1. Ca6 S1 Se5 (space group C2/m): r2SCAN+rVV10 gap slope with pressure -43.4 meV/GPa, computed gap slope with log volume 2.40 eV, computed least direct gap slope with log volume 1.38 eV, hydrostatic bulk modulus 55.2 GPa
2. Ba1 Ni2 S4 (space group P2₁/m): r2SCAN meta-GGA gap slope with pressure 5.9 meV/GPa, computed gap slope with log volume -0.31 eV, computed least direct gap slope with log volume -0.58 eV, hydrostatic bulk modulus 52.7 GPa
3. ordered Mg₀.₅Hg₀.₅S (space group R3m): r2SCAN meta-GGA gap slope with pressure 38.9 meV/GPa, computed gap slope with log volume -2.29 eV, computed least direct gap slope with log volume -2.29 eV, hydrostatic bulk modulus 58.8 GPa
4. As22 Ba13 Si6 Sn8 (space group I4̄2m): r2SCAN+rVV10 gap slope with pressure -66.4 meV/GPa, computed gap slope with log volume 2.49 eV, computed least direct gap slope with log volume 2.12 eV, hydrostatic bulk modulus 37.5 GPa
5. F5 Ni1 Ru1 (space group C2/c): r2SCAN+U gap slope with pressure -17.9 meV/GPa, computed gap slope with log volume 0.30 eV, computed least direct gap slope with log volume 0.29 eV, log moment slope with log volume 0.00, hydrostatic bulk modulus 17.0 GPa
6. C₈H₇ClFNO (space group Cc): r2SCAN+rVV10 gap slope with pressure -77.7 meV/GPa, computed gap slope with log volume 1.01 eV, computed least direct gap slope with log volume 0.72 eV, hydrostatic bulk modulus 13.1 GPa
7. C8H2O3Br2 (space group P-1): r2SCAN+rVV10 gap slope with pressure -280 meV/GPa, computed gap slope with log volume 3.28 eV, computed least direct gap slope with log volume 3.11 eV, hydrostatic bulk modulus 11.7 GPa
8. H1 Pa1 S5 Sr2 (space group Cmc2₁): r2SCAN meta-GGA gap slope with pressure -32.9 meV/GPa, computed gap slope with log volume 1.28 eV, computed least direct gap slope with log volume 1.28 eV, hydrostatic bulk modulus 38.8 GPa
9. C₁₄H₁₈BrNOS (space group P2₁): r2SCAN+rVV10 gap slope with pressure -104 meV/GPa, computed gap slope with log volume 1.11 eV, computed least direct gap slope with log volume 1.07 eV, hydrostatic bulk modulus 10.6 GPa
10. ordered Ba₀.₅Sr₀.₅Hf₀.₅Zr₀.₅O₃ (space group F4̄3m): r2SCAN meta-GGA gap slope with pressure 14.8 meV/GPa, computed gap slope with log volume -2.50 eV, computed least direct gap slope with log volume -2.50 eV, hydrostatic bulk modulus 169 GPa
11. C₇H₈Cl₂O₄ (space group C2): r2SCAN+rVV10 gap slope with pressure -54.4 meV/GPa, computed gap slope with log volume 0.57 eV, computed least direct gap slope with log volume 0.55 eV, hydrostatic bulk modulus 10.5 GPa
12. Al2 As6 Sr5 (space group Pbam): r2SCAN+rVV10 gap slope with pressure 1.0 meV/GPa, computed gap slope with log volume -0.05 eV, computed least direct gap slope with log volume -0.06 eV, hydrostatic bulk modulus 49.9 GPa
13. Ag1 Ga1 Se4 Zn2 (space group I4̄2m): r2SCAN meta-GGA gap slope with pressure 61.7 meV/GPa, computed gap slope with log volume -3.82 eV, computed least direct gap slope with log volume -3.82 eV, hydrostatic bulk modulus 62.0 GPa
14. Na2In2B2P4O16(OH)2 (space group P21/c): r2SCAN meta-GGA gap slope with pressure 52.0 meV/GPa, computed gap slope with log volume -3.47 eV, computed least direct gap slope with log volume -3.45 eV, hydrostatic bulk modulus 66.8 GPa
15. Al3 Ca3 Nb1 O14 Si2 (space group P321): r2SCAN meta-GGA gap slope with pressure 14.2 meV/GPa, computed gap slope with log volume -1.58 eV, computed least direct gap slope with log volume -1.26 eV, hydrostatic bulk modulus 111 GPa
16. C₃₂H₂₀Co₂N₂O₈ (space group C2/m): r2SCAN+rVV10 gap slope with pressure -26.1 meV/GPa, computed gap slope with log volume 0.45 eV, computed least direct gap slope with log volume 0.41 eV, hydrostatic bulk modulus 17.1 GPa